DFT results

Task: estimate the PBEsol on r2SCAN+rVV10 geometries result for a free-standing (001) film of 6 cation layers cut from polar orthorhombic (Pca21) HfO2 (polar axis c, 1×2 cell, with 2 × (OH⁻ added on the positive face and H⁺ added on the negative face), doped with 1 Ca for Hf and 1 O vacancy per 52 Å² cell, dopants in the middle layers) (remark: not checked against measurements).
Answer: solution energy (taking up rock-salt CaO and giving off monoclinic HfO2) -0.201 eV per Ca